First-principles data

formula & space group & system & theory & remark & result \\
\hline
2H-SiC & - & under uniaxial strain of -1% in the [0001] direction & DFT (LDA) & - & lowest zone-centre optic mode frequency (negative when imaginary) 264.0 cm⁻¹ \\
Cd4SSeTe2 & Pm & - & DFT (PBEsol) & - & lowest zone-centre optic mode frequency (negative when imaginary) 21.51 cm⁻¹ \\
Al2 As1 In1 Sb2 & Imm2, orthorhombic & - & DFT (PBEsol) & - & lowest zone-centre optic mode frequency (negative when imaginary) 45.79 cm⁻¹ \\
TaNb3Sb4 & Pmm2 & - & PET-OMAD-S (machine-learned potential) & - & lowest zone-centre optic mode frequency (negative when imaginary) 51.09 cm⁻¹ \\
ordered Sc₀.₂₅Al₀.₇₅N & Pm3̄m, cubic & at 4 GPa & DFT (PBE) & - & lowest zone-centre optic mode frequency (negative when imaginary) 255.0 cm⁻¹; mean high-frequency relative permittivity 6.552; n_∞ (orientational average) 2.560; extraordinary minus ordinary refractive index 0.000 \\
RbYOTe & Pmm2 & -1.5% biaxial strain in the (001) plane & DFT (PBE) & - & lowest zone-centre optic mode frequency (negative when imaginary) 46.81 cm⁻¹ \\
Fe5Co3Ni2 & Cmmm & - & EAM (force field) & doubtful: it relaxed to a cell whose proportions differ from the given one's by over 8% & lowest zone-centre optic mode frequency (negative when imaginary) 44.03 cm⁻¹ \\
Ge1 Si2 & Imma, orthorhombic & at 1.5 GPa & PET-OMat-S (machine-learned potential) & - & lowest zone-centre optic mode frequency (negative when imaginary) 100.6 cm⁻¹ \\
ordered Cd₀.₅Zn₀.₅Te & R3m, rhombohedral & - & PET-OMat-S (machine-learned potential) & - & lowest zone-centre optic mode frequency (negative when imaginary) 32.66 cm⁻¹ \\
Ge5SnN8 & I-4 & - & PET-MAD-S 1.6 (machine-learned potential) & - & lowest zone-centre optic mode frequency (negative when imaginary) 117.0 cm⁻¹ \\
O1 Zn1 & P6₃/mmc, hexagonal & - & PBE+D3(BJ) & - & lowest zone-centre optic mode frequency (negative when imaginary) 21.84 cm⁻¹ \\
Al3 Cd1 Pd2 & Fmm2, orthorhombic & - & PET-OMat-S (machine-learned potential) & - & lowest zone-centre optic mode frequency (negative when imaginary) 76.53 cm⁻¹ \\
Ge1 Pd1 Pt1 Si1 & P2₁/m, monoclinic & - & PET-OMat-S (machine-learned potential) & - & lowest zone-centre optic mode frequency (negative when imaginary) 54.83 cm⁻¹ \\
BaAg2Se2 & I4/mmm & +2% biaxial strain in the (001) plane & SevenNet-0 (machine-learned potential) & - & lowest zone-centre optic mode frequency (negative when imaginary) 39.17 cm⁻¹ \\
SnZrNb2S8 & P3m1 & - & PBE+D3(BJ) & - & lowest zone-centre optic mode frequency (negative when imaginary) 23.84 cm⁻¹ \\
Ag1 Hf3 & Pm3̄m, cubic & - & DFT (PBEsol) & - & lowest zone-centre optic mode frequency (negative when imaginary) 86.40 cm⁻¹ \\
sulvanite-type Cu3TaSe4 & P-43m & +2.4% uniaxial strain along [111] & r2SCAN+D3(BJ) & - & lowest zone-centre optic mode frequency (negative when imaginary) 74.11 cm⁻¹; mean high-frequency relative permittivity 6.747; n_∞ (orientational average) 2.598; extraordinary minus ordinary refractive index 0.024 \\
As1 Mg1 Na1 & P4/nmm, tetragonal & +1.2% biaxial strain parallel to (001) & DFT (PBE) & - & lowest zone-centre optic mode frequency (negative when imaginary) 69.73 cm⁻¹ \\
N1 Ta1 & P6₃/mmc, hexagonal & - & MACE-MPA-0 (machine-learned potential) & - & lowest zone-centre optic mode frequency (negative when imaginary) 107.3 cm⁻¹ \\
I2 Sn1 & - & two-dimensional structure & PET-OMat-S (machine-learned potential) & - & lowest zone-centre optic mode frequency (negative when imaginary) 55.04 cm⁻¹ \\
Cr1 P2 & P6/mmm, hexagonal & - & DFT (PBEsol) & not the ground state & lowest zone-centre optic mode frequency (negative when imaginary) -189.3 cm⁻¹ \\
ordered LiTa₀.₅Nb₀.₅O₃ & Fm3̄m, cubic & - & DFT (PBEsol) & - & lowest zone-centre optic mode frequency (negative when imaginary) -226.2 cm⁻¹ \\
ordered GaSb₀.₅As₀.₅ & P3m1, trigonal & - & PBE+D3(BJ) & - & lowest zone-centre optic mode frequency (negative when imaginary) 39.37 cm⁻¹ \\
Bi2 Ge1 Te4 & R3̄m, rhombohedral & at 2 GPa & rVV10 & - & lowest zone-centre optic mode frequency (negative when imaginary) 33.50 cm⁻¹ \\
ordered Sn₀.₂₅Si₀.₇₅O₂ & Immm, orthorhombic & -1.5% biaxial strain parallel to (010) & DFT (PBEsol) & - & lowest zone-centre optic mode frequency (negative when imaginary) 164.8 cm⁻¹; mean high-frequency relative permittivity 3.664; n_∞ (orientational average) 1.914 \\
Co1 Fe1 Pt1 & P3m1, trigonal & - & EAM (force field) & - & lowest zone-centre optic mode frequency (negative when imaginary) 75.57 cm⁻¹ \\
TaSi4CGe4 & R3m & - & PET-MAD-S 1.6 (machine-learned potential) & - & lowest zone-centre optic mode frequency (negative when imaginary) 42.37 cm⁻¹ \\
Al1 Bi2 Fe1 O6 & R3, rhombohedral & - & MACE-MPA-0 (machine-learned potential) & - & lowest zone-centre optic mode frequency (negative when imaginary) 76.99 cm⁻¹ \\
Cr2 N2 V1 W1 & P4mm, tetragonal & - & PET-OMat-S (machine-learned potential) & - & lowest zone-centre optic mode frequency (negative when imaginary) 128.8 cm⁻¹ \\
ordered Cs₁.₅Rb₀.₅PtCl₆ & P4̄m2, tetragonal & - & DFT (PBE) & - & lowest zone-centre optic mode frequency (negative when imaginary) 30.93 cm⁻¹; mean high-frequency relative permittivity 2.945; n_∞ (orientational average) 1.716 \\
Ca1 P2 Pd2 & I4/mmm, tetragonal & - & DFT (PBEsol) & - & lowest zone-centre optic mode frequency (negative when imaginary) 80.15 cm⁻¹ \\
InGa3Se2S2 & P3m1 & +3% uniaxial strain along [1-100], other dimensions held & PBE+D3(BJ) & - & lowest zone-centre optic mode frequency (negative when imaginary) 17.50 cm⁻¹ \\